Calculated properties

We ran ωB97M-V/SMD//B3LYP-D4 on TS2 of H2O2-mediated oxidation of the Si-Ge bond in the Si(OH)3-Ge(GeH3)3 cluster (SiGe model) in aqueous solution (3 further explicit waters, etchant at 1 mol/L, multistep oxidation; at this point: Ge-O forms, Si-Ge breaks, O-O breaks and H transfer) and found that its Wiberg bond index (WBI) for the Si-Ge bond to the departing group is 0.61, its net atomic charge of the silicon centre from intrinsic atomic orbitals is 1.66 e and its charge of the departing Ge atom in the intrinsic atomic orbital basis is -0.21 e.

We ran RPBE//rev-vdW-DF2 on Ni(iPr-amd)2 adsorbed on Al-terminated Ni2Al3(10-11) (iPr-amd: N,N'-diisopropylacetamidinate) (remark: the same calculation in rev-vdW-DF2 missed its lab check on binding energies; some starts fell apart, so it may be short-lived) and found that its Gibbs adsorption energy within the harmonic approximation at 200 °C and 10 Pa is -0.26 eV, its Gibbs adsorption energy within the harmonic approximation at 300 °C and 10 Pa is 0.13 eV and its Gibbs adsorption energy within the harmonic approximation at 400 °C and 10 Pa is 0.50 eV.

We ran PBE0-D3(BJ)/SMD//B3LYP-D4 on the reaction of Si(OH)3-OH with H3PO4 in water that breaks the Si-O bond (4 further explicit waters, etchant at 1 mol/L, associative path) (remark: this method missed its lab check) and found that its G(TS3, Si-O breaking) − ΣG(isolated reactants) at 25 °C is 47.9 kJ/mol and its ΔG(separated reactants → product complex) at 25 °C is 5.5 kJ/mol.

When HCHO adsorbed on the (0001) surface of Ru precovered with 1.9 chd per nm² (1.59 nm² cell, chd: 1,3-cyclohexadiene) is calculated with rev-vdW-DF2 (remark: this method missed its lab check on clean surfaces), the E_ads (negative if bound) is -1.43 eV.

We ran RPBE on rescaled r²SCAN geometries on an extra N atom in amorphous MoN (in one cell, at the most stable site, with nearby atoms Mo 2.08, Mo 2.10, Mo 2.10, Mo 2.19, Mo 2.26, Mo 2.34 Å away, without zero-point energy) (remark: not checked against measurements; a learned potential made the glass) and found that its dissolution energy per atom from gaseous N2 at the most stable site is -0.11 eV.

We ran PBEsol ΔSCF on r²SCAN+rVV10 geometries on a C atom (in CO; bonded to O, and to Al of the surface) of the adsorbed product of the step CCTBA → CO* + C11H10Co2O5* (CCTBA dissociates at its Co-C bond) on clean Al(111) (coverage 0.91 per nm²) (remark: its lab check passed, but had no case like this; the product may have lower forms) and found that its C 1s core-level binding energy relative to EF (calibrated against one experimental peak) is 285.78 eV.

We ran r²SCAN on r²SCAN+rVV10 geometries on the reaction Se-Se + H2O → Se-OH + H-Se of one molecule with one Se-Se bond in a-As2Se3 (at one 2.46 Å bond picked for a low transition state, with the attacked Se bonded to 1 As and 1 Se, and the leaving Se to 1 As and 1 Se at an angle of 80° to the bond) (remark: not checked against measurements; a learned potential made the glass) and found that its energy of the molecular precursor state relative to the gas-phase molecule plus the empty glass is -0.03 eV.

When the complex formed by substitutional beryllium on the gallium site and a gallium monovacancy in wurtzite GaN in P63mc (in its lowest form at each charge) is calculated with HSE06 (remark: the spin is unsure; not checked against measurements), the ΔE^f (q = -1, EF = Ev, hydrostatic, ΔV/V0 = -1.5%) is -74 meV, the ΔE^f (q = -1, EF = Ev, hydrostatic, ΔV/V0 = +1.5%) is 49 meV, the E_form(ε_biax = -2%) − E_form(ε_biax = 0), (001) plane, q = -1, EF = EV is -262 meV, the E_form(ε_biax = +2%) − E_form(ε_biax = 0), (001) plane, q = -1, EF = EV is -62 meV, the change in defect formation energy at -1% strain under uniaxial stress along [100] for charge state -1, most favorable orientation, Fermi level at the VBM is -88 meV and the change in defect formation energy at +1% strain under uniaxial stress along [100] for charge state -1, most favorable orientation, Fermi level at the VBM is -34 meV.

We ran r2SCAN on a Zn atom (bonded to 3 O; to 4 O without the defect; 2.86 Å from the defect) at interstitial H (charge -1; as H on metal; nearest metals In at 1.8 Å, In at 2.7 Å, Zn at 2.8 Å, Zn at 2.9 Å and Zn at 3.5 Å) in amorphous oxide with a metal composition of In:Ga:Zn = 2:1:1 (remark: such values missed their lab check; a learned potential made the glass; usually not the lowest form at this charge; the sign means little, as η is near 1) and found that its zinc-67 quadrupolar coupling C_Q is -47.0 MHz and its electric-field-gradient (EFG) asymmetry η is 0.90.

We ran r2SCAN on gold impurity atoms dissolved in Ni3Si in Pm-3m (rich limits set by the pure elements or spontaneous vacancies, ignoring other compounds) (remark: not checked against measurements) and found that its Q_int (equilibrium, Ni-rich, from the most stable site) is 5.17 eV and its Q_int (equilibrium, Si-rich, from the most stable site) is 5.60 eV.

When the gas-phase abstraction Cu(Me-amd) + H → Cu(CH3NC(CH2)NCH3) + H2 (Me-amd: N,N'-dimethylacetamidinate) is calculated with ωB97X-D3(BJ), the q_Cu (Hirshfeld, product 1) is 0.38 e, the d(H–H) of the new bond in the second product is 0.76 angstrom and the Mayer bond order (MBO) of the H–H bond formed in the second product is 1.00.

We ran HSE06 on r²SCAN geometries on an O atom (bonded to 2 In, 1 Ga and 1 Zn; 2.97 Å from the defect) at an O vacancy (charge +2; the missing O was bonded to 1 In and 2 Ga; nearest metals Ga at 2.2 Å, In at 2.2 Å, Ga at 2.8 Å, Zn at 3.0 Å and In at 3.1 Å) in amorphous In-Ga-Zn oxide (In:Ga:Zn = 2:3:1) (remark: such values missed their lab check; a learned potential made the glass) and found that its electric quadrupole coupling constant C_Q of the O-17 nucleus is -3.34 MHz.

We ran RPBE on an In monomer at a close-packed step on Rh(100) (remark: the same calculation in r2SCAN+rVV10 missed its lab check on barriers) and found that its activation energy for adatom hopping on the upper terrace is 0.403 eV, its activation energy for adatom hopping along the foot of the step is 0.317 eV, its interlayer hopping barrier Ea, upper step edge → lower terrace is 0.580 eV and its ES barrier for descent by hopping, E_saddle(step) − E_saddle(terrace) is 0.242 eV.

We ran r²SCAN molecular dynamics on the recoil ejection of H from the surface of p(2×2)-reconstructed Ge(100) slab (initially adsorbate-free, tilted dimers) with HCl added at an areal density of 3.1 nm⁻² (kick along the outward normal to the H atom, which has 1 H-Ge bond to the surface and lies 0.52 Å below the highest atom, 1.28 nm² cell at 0 K) (remark: this method missed its lab check on differences between elements' cohesive energies) and found that its threshold recoil energy is 3.24 eV and its threshold recoil energy divided by the unrelaxed removal energy is 1.02.

We ran r²SCAN on r²SCAN+rVV10 geometries on a free-standing (111) slab of polar orthorhombic (Pca21) Hf0.5Zr0.5O2 with 6 cation layers (polar axis c, Hf and Zr in alternate planes, with 1 × (OH⁻ added on the positive face and H⁺ added on the negative face), doped with 2 Gd for Hf and 1 O vacancy per 45 Å² cell, dopants in the outermost cation layer at the polarization's positive face) (remark: not checked against measurements; includes a lasting rearrangement of the host) and found that its doping reaction energy (reactant: bixbyite Gd2O3, by-product: monoclinic HfO2) is -0.918 eV per Gd.

We ran HSE06+D3(BJ)//r²SCAN+rVV10 on one hydrogen atom adsorbed on a 1T-phase ZrS2 monolayer (remark: not checked against measurements; the program warned about an electronic state; may depend on the cell and k-mesh) and found that its adsorption energy referenced to the isolated gas-phase atom (negative if bound) is -1.386 eV.

When the complex formed by substitutional aluminum on the silicon site and a silicon-on-carbon antisite defect in 4H-SiC in P63mc (4H polytype, charge 0, spin 1/2, on the quasi-cubic site of C and the quasi-cubic site of Si, about C3v symmetry) is calculated with DD-PBE0 on HSE06 geometries, the sum of Al atomic spin populations is 0.12 electrons, the sum of C atomic spin populations is 0.34 electrons and the sum of Si atomic spin populations is 0.54 electrons.

When a Si atom (in Cl4H3N2Si2; bonded to 3 Cl and Si) of the adsorbed product of the step N-Si(SiCl3)Cl2* + N2H4 → N-Si(SiCl3)Cl(NHNH2)* + HCl (earlier: Si2Cl6 binds at N-H and loses Cl as HCl; SiCl3 = trichlorosilyl) on (0001)-oriented β-Si3N4 with surface concentrations of 6.0 × 10¹⁴ NH2/cm² and 6.0 × 10¹⁴ NH/cm² (coverage 0.67 per nm²) is calculated with r²SCAN+rVV10 (remark: the product may have lower forms), the d(Si–Cl) is 2.06 angstrom, the r(Si-Si) is 2.35 angstrom and the height z (z = 0 at the top heavy atom of the adsorbate-free surface) is 3.0 angstrom.

We ran r2SCAN on interstitial O in amorphous In-Ga-Zn oxide (In:Ga:Zn = 4:1:1) (at a site where it rests at charge 0 as a peroxide ion, with O bonded to In at 2.32 Å, In at 2.35 Å, Zn at 2.49 Å, and O bonded to In at 2.24 Å, In at 2.27 Å, In at 2.62 Å) (remark: a learned potential made the glass; not checked against measurements, and a related check on crystals missed; a single hole may be bound too weakly; one site in one model; includes a lasting rearrangement of the glass) and found that its E_CBM - E(−/2−) is 0.73 eV and its E(−/2−) - E_VBM is 0.55 eV.

We ran HSE06 on the complex formed by substitutional tin on the hafnium site and substitutional tantalum on the hafnium site in m-HfO2 (net spin 1 μB at charge -2 and 2 μB at charge -3) (remark: the pair isn't bound at some charges; such values missed their lab check) and found that its ΔE_rel at q = -2, initial geometry q = -3 is 0.82 eV, its Huang–Rhys factor in charge state -2, starting from the geometry of charge state -3 is 17, its accepting-mode phonon energy ħΩ for charge state -2, along the -2/-3 configuration coordinate is 39 meV, its ΔE_rel at q = -3, initial geometry q = -2 is 0.73 eV, its Huang–Rhys factor in charge state -3, starting from the geometry of charge state -2 is 16 and its accepting-mode phonon energy ħΩ for charge state -3, along the -2/-3 configuration coordinate is 37 meV.

When atomic H adsorbed on Al-terminated θ-CuAl2(001) precovered with 6.8 I per nm² (1.46 nm² cell) is calculated with RPBE//rev-vdW-DF2 (remark: the same calculation in rev-vdW-DF2 missed its lab check on clean surfaces; the surface itself rearranges), the formation energy relative to H2(g) is 0.08 eV and the ΔΔE_ads vs. clean surface (positive = weaker binding) is 0.11 eV.

When the transition state of the gas-phase ligand exchange SiH2(CH3)2 + SiH4 → SiH3CH3 + SiH3CH3 (singlet path) is calculated with ωB97X-D3(BJ), the imaginary frequency ν‡ (absolute value) is 504 cm^-1, the silicon–silicon distance for the additional bond joining the two reactants is 2.60 angstrom, the Mayer bond order for the extra Si-Si bond linking the two reactants is 0.34 and the Hirshfeld charge of the first reactant fragment is 0.09 e.

When substitutional scandium on the cerium site in ceria (CeO2) in Fm-3m (net spin 1 μB at charge 0 and 0 μB at charge -1) is calculated with HSE06 (remark: such values missed their lab check), the accepting-mode phonon energy ħΩ for charge state 0, along the 0/-1 configuration coordinate is 28 meV, the ΔE_rel at q = -1, initial geometry q = 0 is 1.53 eV, the Huang–Rhys factor in charge state -1, starting from the geometry of charge state 0 is 47, the accepting-mode phonon energy ħΩ for charge state -1, along the 0/-1 configuration coordinate is 31 meV and the luminescence band width at 0 K for capture of an electron by the defect with charge 0 is 0.56 eV.

When the first transition state in the aqueous cleavage of the Si-N bond of Si(NHSiH3)F2-NHSiH3 (a cluster model of silicon nitride) by two HF (3 further explicit waters, etchant at 1 mol/L, its parts already together, associative path; at this point: Si-F forms and H transfer) is calculated with B3LYP-D4/C-PCM, the d(Si–N) for the bond to the leaving group is 1.697 angstrom, the imaginary frequency (absolute value) is 100 cm^-1, the forming Si–F bond distance is 2.442 angstrom and the bond angle between the attacking and departing groups is 79 °.